DFT results

crystal; space group; case; functional; remark; result
hexagonal KPbBi; P6_3mc; (10-10) slab, 4.0 Å thick film; HSE06; -; calculated band gap 0.59 eV
Sb4STe5; -; neutral Sb vacancy (next to 2 S and 4 Te) in a sheet, 40-atom cell; PBEsol; -; work function 4.29 eV
tetragonal Mg2PdSn2; I4_1/amd; (001) slab, 19.6 Å thick film; HSE06; -; density of states within about 0.2 eV of the Fermi level 0.280 states/eV per atom
HfV2WN2; P4mm; (110) surface, 8.7 Å film; MS1; doubtful: it includes the strain energy of another functional's geometry; surface energy 1.87 J/m2
monoclinic Zr3SSe5; Cm; -; rev-vdW-DF2; -; volume 24.7 Å³/atom
hexagonal Ba2Ag2AsSb; P-6m2; (11-20) slab, 4.7 Å thick film; r2SCAN; -; surface energy 0.68 J/m2
monoclinic W3P; C2; -; SOGGA; -; density of states within about 0.4 eV of the Fermi level 0.584 states/eV per atom
Sc4IrCuAuIn; P2/m; -; HSE06; -; energy of formation -0.73 eV/atom